DFT results

1. copper metasilicate (CuSiO3) (No. 63): r²SCAN+U density 4.03 g/cm^3, energy relative to the most stable decomposition products 23 meV/atom
2. MgTiB2O6 (No. 15): r²SCAN+U density 3.54 g/cm^3
3. WIr3Si4 (No. 12): DFT (r2SCAN) density 12.78 g/cm^3, energy relative to the most stable decomposition products 39 meV/atom
4. TiCoB (No. 62): DFT (r2SCAN) density 6.37 g/cm^3, energy relative to the most stable decomposition products 77 meV/atom, cohesive energy Ec 5.82 eV atom⁻¹, electronic density of states at the Fermi level N(EF) 0.54 per eV per atom
5. NiAgZnBi2 (No. 1): r²SCAN+rVV10 density 9.50 g/cm^3, energy relative to the most stable decomposition products 67 meV/atom, cohesive energy Ec 3.01 eV atom⁻¹, electronic density of states at the Fermi level N(EF) 0.27 per eV per atom
6. Fe3NS2 (No. 36): DFT (r2SCAN) density 4.30 g/cm^3, energy relative to the most stable decomposition products 60 meV/atom, cohesive energy Ec 4.47 eV atom⁻¹
7. Ru3H (P63/mmc): DFT (r2SCAN) density 11.85 g/cm^3, cohesive energy Ec 5.24 eV atom⁻¹, electronic density of states at the Fermi level N(EF) 0.643 per eV per atom
8. NbVP2S6 (No. 5): DFT (r2SCAN) density 3.20 g/cm^3, energy relative to the most stable decomposition products 118 meV/atom, cohesive energy Ec 4.25 eV atom⁻¹
9. Zn3InSi (No. 6): DFT (r2SCAN) density 6.23 g/cm^3, energy relative to the most stable decomposition products 53 meV/atom, cohesive energy Ec 2.25 eV atom⁻¹, electronic density of states at the Fermi level N(EF) 0.29 per eV per atom
10. FePd (P21/m): DFT (r2SCAN) density 9.74 g/cm^3, energy relative to the most stable decomposition products 43 meV/atom, cohesive energy Ec 4.46 eV atom⁻¹, electronic density of states at the Fermi level N(EF) 0.54 per eV per atom
11. Fe2PdSn (No. 156): DFT (r2SCAN) density 8.80 g/cm^3, energy relative to the most stable decomposition products 34 meV/atom, cohesive energy Ec 4.39 eV atom⁻¹, electronic density of states at the Fermi level N(EF) 0.57 per eV per atom
12. Ti8MnCu7 (No. 99): DFT (r2SCAN) density 6.38 g/cm^3, energy relative to the most stable decomposition products 50 meV/atom, cohesive energy Ec 4.35 eV atom⁻¹, electronic density of states at the Fermi level N(EF) 0.57 per eV per atom
13. Mo4C (No. 31): DFT (r2SCAN) density 9.57 g/cm^3, energy relative to the most stable decomposition products 32 meV/atom, cohesive energy Ec 6.07 eV atom⁻¹, electronic density of states at the Fermi level N(EF) 0.54 per eV per atom
14. Sc3AlCrN5 (No. 8): DFT (r2SCAN) density 4.44 g/cm^3, energy relative to the most stable decomposition products 34 meV/atom
15. PdGaS3 (No. 62): r²SCAN+rVV10 density 4.45 g/cm^3, energy relative to the most stable decomposition products 40 meV/atom, cohesive energy Ec 3.91 eV atom⁻¹
16. Y3RuSb6 (P21/c): r²SCAN+rVV10 density 6.78 g/cm^3, energy relative to the most stable decomposition products 79 meV/atom, cohesive energy Ec 4.50 eV atom⁻¹, electronic density of states at the Fermi level N(EF) 0.17 per eV per atom
17. Sc2ZrO5 (C2/c): DFT (r2SCAN) density 4.59 g/cm^3, energy relative to the most stable decomposition products 58 meV/atom, cohesive energy Ec 7.25 eV atom⁻¹
18. SnMo2O5 (No. 15): r²SCAN+rVV10 density 6.10 g/cm^3, energy relative to the most stable decomposition products 24 meV/atom, cohesive energy Ec 5.67 eV atom⁻¹, electronic density of states at the Fermi level N(EF) 0.10 per eV per atom
19. MnRu3Si4 (No. 146): DFT (r2SCAN) density 7.57 g/cm^3, energy relative to the most stable decomposition products 27 meV/atom, cohesive energy Ec 5.67 eV atom⁻¹, electronic density of states at the Fermi level N(EF) 0.48 per eV per atom
20. Mg4InPSe4 (No. 139): r²SCAN+rVV10 density 3.86 g/cm^3, energy relative to the most stable decomposition products 208 meV/atom, cohesive energy Ec 3.47 eV atom⁻¹, electronic density of states at the Fermi level N(EF) 0.09 per eV per atom
21. Cs2AuBi (No. 63): DFT (r2SCAN) density 6.03 g/cm^3, energy relative to the most stable decomposition products 31 meV/atom, cohesive energy Ec 2.28 eV atom⁻¹
22. Ba2Ca3O5 (I4/mmm): DFT (r2SCAN) density 4.33 g/cm^3, energy relative to the most stable decomposition products 218 meV/atom, cohesive energy Ec 5.27 eV atom⁻¹
23. Sc2V5Co6Sb7 (I-4m2): DFT (PBEsol) density 7.59 g/cm^3, energy relative to the most stable decomposition products 70 meV/atom, electronic density of states at the Fermi level N(EF) 0.90 per eV per atom
24. Sr2InAlO5 (No. 62): DFT (r2SCAN) density 5.05 g/cm^3, cohesive energy Ec 5.41 eV atom⁻¹
25. Zn2N (P-3): DFT (r2SCAN) density 6.43 g/cm^3, energy relative to the most stable decomposition products 82 meV/atom, cohesive energy Ec 2.52 eV atom⁻¹, electronic density of states at the Fermi level N(EF) 0.08 per eV per atom
26. Mn2Co3Ga (No. 166): DFT (r2SCAN) density 7.66 g/cm^3, energy relative to the most stable decomposition products 42 meV/atom, cohesive energy Ec 4.08 eV atom⁻¹, electronic density of states at the Fermi level N(EF) 0.40 per eV per atom
27. ErMnGa (Pnma): DFT (r2SCAN) density 8.14 g/cm^3, energy relative to the most stable decomposition products 13 meV/atom, electronic density of states at the Fermi level N(EF) 0.32 per eV per atom
28. Th2HfZr3Se6S6 (Pm): r²SCAN+rVV10 density 5.52 g/cm^3, energy relative to the most stable decomposition products 102 meV/atom, cohesive energy Ec 5.75 eV atom⁻¹
29. barium sulfate (BaSO4) (No. 121): DFT (r2SCAN) density 3.88 g/cm^3, cohesive energy Ec 5.13 eV atom⁻¹; vs experiment: BaSO4 (Pnma): cohesive energy 2929 kJ/mol (298 K, enthalpy of atomisation at 298.15 K); BaSO4 (barite, Pnma): density 4.45 g/cm³
30. MgNi5As4 (No. 59): r²SCAN+rVV10 density 7.28 g/cm^3, energy relative to the most stable decomposition products 73 meV/atom, cohesive energy Ec 4.18 eV atom⁻¹, electronic density of states at the Fermi level N(EF) 0.37 per eV per atom
31. Cu3Si3B2 (No. 2): DFT (r2SCAN) density 4.79 g/cm^3, energy relative to the most stable decomposition products 119 meV/atom, electronic density of states at the Fermi level N(EF) 0.21 per eV per atom
32. LiY (No. 63): DFT (r2SCAN) density 2.91 g/cm^3, energy relative to the most stable decomposition products 35 meV/atom, cohesive energy Ec 2.81 eV atom⁻¹, electronic density of states at the Fermi level N(EF) 0.59 per eV per atom